Within r2SCAN+rVV10, the etch step (*CH2)SiF3 + HF(g) + H2O(g) → *CH3 + H2O(g) + SiF4(g) (HF breaking the last Si-C back bond, with H2O as the proton's relay) on α-cristobalite SiO2(101) with 4.9 single silanols per nm² (1.63 nm² cell) is found to have a vacuum-referenced highest occupied eigenvalue of the slab prior to the step of -8.29 eV, a lowest unoccupied level of the slab relative to the vacuum level before reaction of -1.57 eV and a change in outward dipole moment per cell from the initial surface to the transition state of -0.16 e Å.
An O atom (neighbours Ga at 1.85 Å (which has 5 O), Zn at 2.06 Å (5 O), In at 2.11 Å (4 O), In at 2.20 Å (6 O); 3.53 Å from the defect) at an O vacancy holding one H (charge 0; as H on metal; the missing O was bonded to 3 In; nearest metals In at 2.0 Å, In at 2.1 Å, In at 2.1 Å, Ga at 3.5 Å and In at 3.8 Å) in amorphous In-Ga-Zn oxide (In:Ga:Zn = 3:1:1) was studied in DFT-r2SCAN (remark: a learned potential made the glass; it may ionize in a larger cell; this form is never the stable one in HSE06), where its local s spin magnetization inside the PAW sphere equals 0.011 electrons and its on-site p spin magnetisation within the PAW radius equals 0.071 electrons.
The reaction Cl(g) → Cl(surface) on bare Ir(100) following chlorine adsorption, 10.2 × 10¹⁴ cm⁻² Cl added (1.18 nm² surface cell) was studied in RPBE//r2SCAN+rVV10 (remark: r2SCAN+rVV10 missed its lab check), where its integral reaction energy at this coverage, averaged from zero coverage equals -2.43 eV.
Ga diffusion via vacancies in AlTi₂N (space group P6₃/mmc) (replacing aluminum, with an aluminum-site vacancy as its partner) was studied in RPBE on r2SCAN geometries (remark: not checked against measurements; activation energies built on it missed their lab check), where its migration barrier within the (001) plane equals 0.70 eV and its energy of the highest solute–vacancy exchange transition state above the lowest-energy solute–vacancy pair equals 0.61 eV.
polar orthorhombic Hf₀.₅Zr₀.₅O₂ (space group 29) with cation-site Ba at 6.25% and compensating O vacancies on 3.12% of the O sublattice ((001) film, εxx = εyy = 0%, single SQS cell (Hf₁₅Zr₁₅Ba₂O₆₂)) was studied in r2SCAN+rVV10, where its effective coordination number of Ba equals 6.8, its average length of bonds to Ba equals 2.607 Å, its effective coordination number of Hf equals 6.6, its average length of bonds to Hf equals 2.127 Å, its effective coordination number of Zr equals 6.4 and its average length of bonds to Zr equals 2.138 Å.
An H atom (neighbours Zn at 1.70 Å (which has 3 O), In at 1.91 Å (3 O); nearest O at 2.44 and 2.51 Å) at an O vacancy holding one H (charge -1; as H on metal; the missing O was bonded to 2 In, 1 Ga and 1 Zn; nearest metals In at 1.7 Å, Zn at 2.2 Å, Ga at 2.3 Å, In at 3.1 Å and Ga at 3.4 Å) in non-crystalline In–Ga–Zn oxide with [In]:[Ga]:[Zn] = 2:3:1 was studied in HSE06 on r2SCAN geometries (remark: such values missed their lab check, which had only other elements; a learned potential made the glass; it may ionize in a larger cell; metals trap two of the electrons, and in HSE06 such forms are almost never as stable as charge +1; the sign means little, as η is near 1), where its ²H quadrupolar coupling constant (C_Q) equals 0.038 MHz and its quadrupolar asymmetry parameter ηQ equals 0.96.
Sb diffusion via vacancies in ruthenium (space group P6₃/mmc) (replacing ruthenium, with a ruthenium-site vacancy as its partner) was studied in optB86b-vdW on r2SCAN geometries (remark: not checked against measurements), where its migration barrier within the (001) plane equals 2.49 eV, its upper limit on the migration energy for diffusion in all three dimensions equals 2.49 eV, its energy of the highest solute–vacancy exchange transition state above the lowest-energy solute–vacancy pair equals 0.83 eV and its impurity–vacancy binding energy (positive if attractive) equals 0.69 eV.
Within PBEsol on HSE06 geometries, a pair made of N substituting for O and Ge substituting for Y (NO–GeY) in cubic yttrium oxide (space group Ia3̄) (charge +3, spin 1/2, on the Y site with 6 O at a mean 2.28 Å, about C1 symmetry, nucleus: Y with 6 O at 2.18 to 2.42 Å, 3.3 Å from the atom with the most spin) (remark: the isotropic part lacks core polarization) is found to have an isotropic hyperfine constant a of yttrium-89 of -7.54 MHz and an Y-89 axial HFCC b (A∥ = a_iso + 2b) of -1.44 MHz.
Within PBEsol (partly with r2SCAN force constants) + T-matrix, Sn substituting for Ga (SnGa) in wurtzite gallium nitride (in the q = +1 charge state) (remark: not checked against measurements; the defect's scattering is probably a little low; a charged defect's resonance can depend on the cell's size) is found to have a lowest phonon resonance frequency (sharp or broad resonance) in the scattering phase shifts of 3.9 THz.
Within DFT-r2SCAN, Ni diffusing interstitially in trimolybdenum silicide (space group Pm3̄n) is found to have a Bader charge of Ni in the lowest-energy configuration of -0.85 e, a magnetic moment of Ni in the lowest-energy state of 0 μ_B, a relaxation volume Ω_rel of the lowest-energy state of 16.6 Å^3, a nearest nickel-molybdenum separation in the lowest-energy state of 2.19 Å and a nearest nickel-silicon separation in the lowest-energy state of 2.25 Å.
Within r2SCAN ΔSCF on HSE06 geometries, a Si atom (bonded to 1 H at 1.60 Å, 2 O at 1.67 to 1.75 Å and 2 Si at 2.32 to 2.38 Å; bonded to the added H; 0.5 Å into the Si from the Si/SiO2 interface at the channel's upper face) at interstitial H (charge -1; 0.9 Å into the Si from the Si/SiO2 interface at the channel's upper face) in a stack of HfO2/SiO2 on Si(001) (remark: atoms' shifts narrowly missed their lab check; one small model of the interface; the frozen core made Si's shifts 12% too large in test molecules) is found to have a Si 2p CLS vs. the average BE inside defect-free Si of 0.68 eV.
An ordered monolayer of the amine C10H6F17N (R-NH2 → RNH2*, R = 1H,1H,2H,2H-perfluorodecyl) on bare tetragonal SrTiO3(001), TiO2-ended (3.3 molecules/nm², 1 per cell) was studied in BEEF-vdW on rev-vdW-DF2 geometries (remark: not checked against measurements), where its average reaction energy per adsorbate (uncoated surface and gas as reference, negative = favourable) equals -1.66 eV.
the reaction Rh(C2H4)2(Cp)* + H* → Rh(C2H4)2* + CpH* on Rh(211) precovered with 11.2 H per nm² (surface cell area 1.78 nm²) was studied in harmonic transition-state theory on RPBE//rev-vdW-DF2 (remark: an adsorbate's ring lies on the surface, and has nearly left its metal; an adsorbed state may be short-lived; only an estimate, as no saddle converged; may be too fast, as any rise to the separated fragments isn't counted), where its log₁₀(k1/s⁻¹), forward step, per site with θ = 1 for each adsorbed reactant, T = 200 °C equals 8.1, its log₁₀(k1/s⁻¹), forward step, per site with θ = 1 for each adsorbed reactant, T = 300 °C equals 9.1 and its log₁₀(k1/s⁻¹), forward step, per site with θ = 1 for each adsorbed reactant, T = 400 °C equals 9.8.
Within r2SCAN+rVV10, the band of the antisymmetric deformation of CH3 bonded to N (4 modes per cell) at the reacting site after the step SiMe3(NMe2) → SiMe3* + NMe2* on Ge(100)-p(2×2) (clean, buckled dimers) (cell area 1.3 nm²) (remark: not checked against measurements; the product may have lower forms) is found to have an integrated IR absorption intensity per cell, polarised along the surface normal of 4.1 km/mol.
Within optB86b-vdW on r2SCAN geometries, Ca diffusion via vacancies in AlOs (space group Pm3̄m) (at an Al lattice site with a paired Al vacancy, rich limits bounded by the pure elements or by spontaneously forming vacancies, no competing compounds included) (remark: the same calculation in r2SCAN missed its lab check; an upper bound; diffusion in real samples may be far faster) is found to have a diffusion activation energy at the equilibrium vacancy concentration under Os-rich conditions of 5.65 eV and a diffusion activation energy at the equilibrium vacancy concentration under Al-rich conditions of 6.39 eV.
Within DFT (LDA), SrTiO₃ in the perovskite structure with 2 Na and 2 Nb substituting for Sr and Ti, respectively, per 8 f.u. (single SQS, zero stress, space group Cm, pseudocubic a ≤ b ≤ c) (remark: not checked against measurements; functionals give different space groups; the cell is polar, so this may be a frozen ferroelectric's response; omits the quantum motion that keeps real SrTiO3 non-polar; includes local shifts around the defects) is found to have an ionic polarisation using formal charges of 12.7 μC/cm2.
HfS₂ in space group P-3m1 doped to 3.1×10²⁰ cm⁻³ with N on the S sublattice (1.04% of sites) (layered bulk, neutral dopants in a periodic supercell, undoped r2SCAN+rVV10 lattice parameters, without SOC) was studied in r2SCAN on r2SCAN+rVV10 geometries (remark: not checked against measurements), where its valence-band shift ΔEv relative to the undoped crystal, aligned at the host cores equals 0.010 eV, its retained spectral weight at the valence band maximum (VBM) equals 97 %, its percentage contribution of nitrogen to the valence band maximum (VBM) equals 0.1 %, its host-core-aligned shift of the conduction band minimum (CBM) with doping equals 0.026 eV, its remaining spectral weight at the bottom of the conduction band equals 93 % and its projection of the CBM state onto N equals 0.0 %.
a single Zn atom adsorbed at the B step edge (triangular microfacet) of Au(111) was studied in r2SCAN+rVV10, where its adatom energy at the step bottom relative to the terrace equals -0.551 eV.
Within RPBE//rev-vdW-DF2, the reaction Mo((CH3)3CN)2(N(CH3)2)2* → Mo((CH3)3CN)2(CH3NCH2)(N(CH3)2)* + H* on Si-terminated tetragonal MoSi2(112) precovered with 19.4 Mo per nm² (surface cell area 1.65 nm²) (remark: the clean surface was searched harder than the layer; only an estimate, as no saddle converged) is found to have a transition-state energy relative to that on the clean surface, both referenced to the gas phase of -3.45 eV.
Within DFT-r2SCAN, the recoil ejection of HfBr from the surface of hydroxylated monoclinic HfO2(001), with 7.6 bridging OH per nm², then modified (OH replaced by Br: 5.7 per nm²) (collective outward-normal kick to HfBr including bridging ligands, 4 Hf-O, 1 Hf-Br and 1 Br-Hf surface bonds, Hf 2.67 Å below the highest atom, 1.06 nm² cell, 0 K) (remark: not checked against measurements) is found to have an unrelaxed binding energy of HfBr (cost of removal as a neutral unit, all atoms fixed) of 18.73 eV.
Be on Ta's site in ferroelectric LiTaO3 (space group R3c) was studied in r2SCAN with HSE06 band edges (remark: the carriers may be the host's own; a charge may not be stable; the host's gap is unsure; the carriers probably lie mostly on the host's atoms), where its charge-state transition level (3+/2+) referenced to the VBM equals 0.53 eV and its charge-state transition level (3+/2+) under the CBM equals 4.91 eV.
A Co atom (in C12H10Co2O6; bonded to 5 C and Co, and to Al of the surface; one of 2 alike) of reacted dicobalt hexacarbonyl tert-butylacetylene (rearranged) on bare Al(111) surface (0.91 nm⁻² coverage) was studied in r2SCAN ΔSCF on r2SCAN+rVV10 geometries (remark: its lab check passed, but had no case like this; its calibration, in a metal, may not carry over; other products may be lower; less sure for a transition metal in a compound), where its BE(Co 2p3/2) relative to the Fermi edge with single-line experimental calibration equals 780.13 eV.
near-interfacial N_i defect in a SiO₂/Si₃N₄ stack (d = 1.2 Å from interface 1 into a-SiO₂, bonding: 1 N (q = +3), 3 Si (q = -3)) was studied in DFT-HSE06 (remark: one site in one model; a metastable level; includes a wider rearrangement of the stack; the defect moves or rebonds away from this site; not converged with the cell's size; this method missed its lab check; includes rebonding), where its vertical CTL (-2 → -3) referenced to the VBM of a-Si₃N₄ equals 3.27 eV, its ionic relaxation energy in charge state -3 after a vertical transition from charge state -2 equals 1.45 eV, its vertical CTL (-3 → -2) referenced to the VBM of a-Si₃N₄ equals 0.58 eV, its ionic relaxation energy in charge state -2 after a vertical transition from charge state -3 equals 1.24 eV and its 1D configuration coordinate offset ΔQ, charge states -2/-3 equals 3.6 amu^½ Å.
Within ωB97M-V//r2SCAN+rVV10, the etch reaction SnF4(s) + 2 NH3(g) → SnF2(NH2)2(g) + 2 HF(g) of bulk SnF4 (space group I4/mmm) (remark: only r2SCAN+rVV10 has a lab check's verdict) is found to have a ΔE_rxn per atom removed (overall reaction) of 2.63 eV.
AlTi₂C (space group P6₃/mmc) (MAX phase, uniaxial tension along [0001], all other stress components relaxed) was studied in DFT-r2SCAN, where its energy relative to the unstrained structure at 15% tensile strain equals 197.4 meV/atom, its energy relative to the unstrained structure at 17.5% tensile strain equals 251.8 meV/atom, its energy relative to the unstrained structure at 20% tensile strain equals 308.1 meV/atom, its energy relative to the unstrained structure at 22.5% tensile strain equals 365.3 meV/atom, its energy relative to the unstrained structure at 25% tensile strain equals 422.0 meV/atom and its energy relative to the unstrained structure at 27.5% tensile strain equals 477.1 meV/atom.
Within ωB97M-V/SMD//B3LYP-D4, the aqueous reaction H3PO4 + AlCl2(PH2)(H2O) → P(O)(OH)2(OAlCl2(H2O)) + PH3 (undissociated molecules at 1 mol/L in pure water, no explicit solvent) (remark: checked against only a few measurements) is found to have a ΔG_rxn at 25 °C of -120.1 kJ/mol and a ΔrE (electronic) of -126.6 kJ/mol.
An O atom (bonded to 2 In, 1 Ga and 1 Zn; 2.90 Å from the defect) at interstitial H (charge -1; as a hydroxyl; nearest metals Ga at 2.4 Å, In at 2.5 Å, Ga at 2.5 Å, Zn at 2.6 Å and Zn at 2.6 Å) in non-crystalline In–Ga–Zn oxide with [In]:[Ga]:[Zn] = 5:1:6 was studied in DFT-r2SCAN (remark: not checked against measurements; a learned potential made the glass; it may ionize in a larger cell; metals trap two of the electrons, and in HSE06 such forms are almost never as stable as charge +1; includes a lasting rearrangement of the glass; without the cell's charged background, about 0.2 eV higher per unit of positive charge; with the core hole its sign may differ), where its O 1s binding energy shift without final-state effects, relative to the O average in the defect-free film equals -0.09 eV and its initial-state O 1s core-level shift (CLS) from the same atom's binding energy in the pristine structure equals 0.05 eV.
Within DFT-r2SCAN, a Zn atom (bonded to 5 O; 3.23 Å from the defect) at interstitial H (charge -1; as a hydroxyl; nearest metals Ga at 2.5 Å, Ga at 2.5 Å, Ga at 2.5 Å, Zn at 2.6 Å and Ga at 3.2 Å) in amorphous oxide of Ga and Zn in the atomic ratio 5:1 (remark: not checked against measurements; a learned potential made the glass; metals trap two of the electrons; without the cell's charged background, about 0.2 eV higher per unit of positive charge; with the core hole its sign may differ) is found to have a Zn 1s binding energy shift without final-state effects, relative to the Zn average in the defect-free film of -0.01 eV and an initial-state Zn 1s core-level shift (CLS) from the same atom's binding energy in the pristine structure of 0.00 eV.
A pair made of a F interstitial and B substituting for C (Fᵢ–B_C) in 4H-silicon carbide (4H polytype, charge +1, Cs symmetry, local vibrational mode: the highest of 2, mainly a stretch of F-B) was studied in HSE06 at r2SCAN's lattice (remark: may lie within the host's longitudinal optical band), where its vibrational frequency in the harmonic approximation equals 1035 cm⁻¹.
Within r2SCAN+rVV10, the reaction Ge-S + HBr → Ge-Br + H-S of one molecule with one Ge-S bond in GeS₂ glass (one 2.27 Å bond taken as typical, in a 82° Ge–S–Ge linkage with 4 S on the attacked Ge and 2 Ge on the leaving-group S, once the product has formed) (remark: a learned potential made the glass) is found to have a leaving-group distance d(Ge–S_lg) at the attacked Ge of 4.05 Å, a d(Ge–Br) between the attacked atom and the Br from the molecule of 2.39 Å, a d(Br_molecule–H_transferred) of 4.48 Å and an internuclear distance r from the migrating H to the leaving-group S of 1.35 Å.
A pair made of a Hf vacancy and Ti substituting for Hf (VHf–TiHf) in hafnium silicate (space group I4₁/amd) (charge -1, spin 1/2, about C1 symmetry, nucleus: Si with 4 O at 1.61 to 1.69 Å, 1.69 Å from the atom with the most spin) was studied in r2SCAN on HSE06 geometries (remark: this charge is never the stable one), where its net unpaired spin inside the atomic Voronoi polyhedron equals -0.008 electrons.
Within scalar-relativistic Hartree-Fock, an isolated pair of neutral Hf and Tl atoms (lowest electronic state found, spin-unrestricted) (remark: unlike r2SCAN's) is found to have a net unpaired electron count at an internuclear distance of 2 Å of 3, a net unpaired electron count at an internuclear distance of 2.2 Å of 5 and a net unpaired electron count at an internuclear distance of 2.4 Å of 5.